First-principles data

We ran HSE06 on regular As-As bond + 2 H, near the Al₂O₃/GaAs(001) interface, As-terminated (1.0 Å beneath the top (001) surface of GaAs, As-terminated, in contact with Al₂O₃, interface 1) (remark: one site in one model; this method missed its lab check) and found that its isotropic HFCC (75As) of the atom with the largest spin population, charge state +1 is 20.4 MHz.

We ran HSE06 on an As dangling bond (backed by two Ga and one In) with Se in place of the As near the interface of Al2O3 on In0.5Ga0.5As(110) (0.6 Å from interface 1 into the In₀.₅Ga₀.₅As, whose upper (110) face abuts Al₂O₃) (remark: one site in one model; this method missed its lab check) and found that its isotropic HFCC (75As) of the atom with the largest spin population, charge state +1 is 29.6 MHz.

When As on Ga's site near the interface of HfO2 on GaAs(110) (1.1 Å into the GaAs from interface 2, the lower (110) face of GaAs against HfO2, at a site bonded to 3 As + 1 O) is calculated with HSE06 (remark: one site in one model; this method missed its lab check), the isotropic HFCC (75As) of the atom with the largest spin population, charge state +1 is 1162.8 MHz.